Simulation summary

Crystal & Symmetry & experimental value & Functional & Remark & Heat of formation [eV/atom] \\
\hline
tetragonal MnPd2Au & P4/mmm & - & PET-OMat-S (machine-learned potential) & - & -0.29 \\
tetragonal SrHfPd2 & P4/mmm & - & optB88-vdW & doubtful: it includes the strain energy of another functional's geometry & -0.72 \\
rhombohedral AlMgZnSbO6 & R3 & - & SevenNet-l3i5+D3(BJ) (machine-learned potential) & - & -2.16 \\
MoW3Te8 & Pm & - & PET-MAD-S 1.6 (machine-learned potential) & doubtful: it includes the strain energy of another functional's geometry & -0.16 \\
hexagonal Ti4AuAsN2 & P-6m2 & - & r2SCAN+D3(BJ)-ATM & - & -1.35 \\
TiTaW2 & Imm2 & - & PET-OMat-S (machine-learned potential) & - & -0.06 \\
Nb3MoCN2 & Immm & - & r2SCAN & - & -0.85 \\
tetragonal Ta3Ni4 & I4/mmm & - & r2SCAN & - & -0.27 \\
rhombohedral Rb2AuCl & R-3m & - & HSE06 & - & -1.13 \\
rhombohedral Ti2CAs & R-3m & - & r2SCAN+SOC & doubtful: it includes the strain energy of another functional's geometry & -0.97 \\
NbTi2Se6 & C2/m & - & r2SCAN+SOC & doubtful: it includes the strain energy of another functional's geometry & -1.17 \\
monoclinic Pb4CdTeSSe3 & Pm & - & PBEsol & - & -0.47 \\
rhombohedral ordered Mg0.5Cd0.5Te & R3m & - & HSE06 & - & -0.82 \\
orthorhombic ordered PbS0.5Se0.5 & Pmn21 & - & r2SCAN & - & -0.67 \\
orthorhombic Ba2SrSnTe4 & Amm2 & - & PET-OMAD-S (machine-learned potential) & - & -1.34 \\
tetragonal ordered MgS0.2Se0.8 & I-4 & - & PET-MAD-S 1.6 (machine-learned potential) & - & -1.51 \\
orthorhombic WTi2IrO8 & Cmm2 & - & optPBE-vdW & - & -2.44 \\
orthorhombic Sc2Co2Si & Immm & - & r2SCAN & - & -0.52 \\
monoclinic Ba3Sr3Ta2N6 & Pm & - & HSE06 & - & -0.90 \\
tetragonal Nb2FePd & P4/mmm & - & HSE06 & doubtful: it includes the strain energy of another functional's geometry & 0.11 \\
tetragonal Hf2Co2Au & P4/mbm & - & PET-OMat-S (machine-learned potential) & - & -0.46 \\
hexagonal calcium monophosphide (CaP) & P-62m & - & BEEF-vdW & - & -1.13 \\
Mg4SnTe4Se & Cm & - & r2SCAN & - & -0.90 \\
tetragonal CaRhGeSi2 & I4mm & - & PET-OMAD-S (machine-learned potential) & - & -0.67 \\
B3Si & Imma & - & HSE06 & - & -0.04 \\
trigonal HfTaCN & P3m1 & - & HSE06 & doubtful: it includes the strain energy of another functional's geometry & -1.15 \\
orthorhombic Ca3Hf2TiIr3Ga3 & Imm2 & - & PET-OMat-S+D3(BJ) (machine-learned potential) & - & -0.48 \\
rhombohedral NbCo2Ni & R-3m & - & PBEsol & - & -0.27 \\
γ-tellurium(IV) oxide & - & TeO2 (P41212): formation enthalpy = -77.58 kcal/mol (291 K) & MACE-MPA-0 (machine-learned potential) & - & -1.22 \\
Co2PdNi2 & I4/mmm & - & r2SCAN & - & 0.04 \\
tetragonal Ti8Si & I4/mmm & - & PBEsol & - & -0.20 \\
monoclinic PdTeI2 & P21/m & - & HSE06+D3(BJ) & doubtful: it includes the strain energy of another functional's geometry & -0.51 \\